DFT results

δ-WN in P-6m2 was studied in PBE, where its lowest optical phonon at the zone centre (negative if imaginary) equals 453.0 cm⁻¹. Within AM05, intermetallic ScAuGa in P6_3mc, #186 ((0001) in-plane biaxial strain of -1.6%) is found to have a density of states within about 0.2 eV of the Fermi level of 0.681 states/eV per atom. Si2GeO6 in C2, #5 was studied in PBE, where its mean electron effective mass equals 0.54 m_e. BaPbZr2O6 in Cmcm was studied in MACE-MPA-0 (machine-learned potential), where its volume equals 15.1 Å³/atom. Within HSE06@PBE, Na3BaLuSe4 in P-43m (+1.5% uniaxial strain along [001], other dimensions held) is found to have a calculated band gap of 3.18 eV. LaY3O6 (lanthanum yttrium oxide) in R3, #146 ((0001) biaxial strain, ε∥ = +2.4%, ε⊥ = 0) was studied in PBE, where its calculated band gap equals 4.12 eV. Within PBEsol, rhombohedral silver bismuth selenide ((11-20) in-plane biaxial strain of -1.2%) is found to have an energy relative to the unstrained cell of 2.074 meV/atom and a mean in-plane stress, positive in tension of -1.156 GPa. Within TPSS, Nb2MoReS8 (niobium molybdenum rhenium sulfide) in Pmm2, #25 (uniaxially strained by +0.8% along [100]) is found to have a density of states within about 0.4 eV of the Fermi level of 0.241 states/eV per atom.